| Crystal | Symmetry | Theory | Lowest zone-centre optic mode frequency (negative when imaginary) [cm^-1] |
|---|---|---|---|
| YCu2As2 | P-3m1 | PET-OMat-S (machine-learned potential) | 72.24 |
| CaCuAs | P-6m2, #187 | SevenNet-0 (machine-learned potential) | 67.33 |
| Ti4NbGa3 | I4/mcm, #140 | SevenNet-l3i5 (machine-learned potential) | 52.82 |
| Sc5Si2Te2 | Cmce, #64 | PET-OMat-S (machine-learned potential) | 62.23 |
| La4YGa5 | P4/mmm | DFT-PBEsol | 42.99 |
| Ca2Ag6Zn | P-3m1, #164 | DFT-PBEsol | 63.95 |
| MnFe5Al6 | Cmmm, #65 | DFT-PBEsol | 63.52 |
| Hf2NiCu3Al2 | P3m1 | MACE-MPA-0 (machine-learned potential) | 87.06 |